- Pd4AuCu (P4/mmm): r²SCAN out-of-plane (c-axis) ρλ product 9.552 10⁻¹⁶ Ω m²
- HfMgB4 (P6/mmm), 1 + 1 superlattice: AM05 out-of-plane (c-axis) ρλ product 14.88 10⁻¹⁶ Ω m²
- ZrTiMo (I4mm): GGA-PBEsol out-of-plane (c-axis) ρλ product 13.64 10⁻¹⁶ Ω m²
- Be5Sc (P6/mmm): GGA-PBEsol out-of-plane (c-axis) ρλ product 11.71 10⁻¹⁶ Ω m²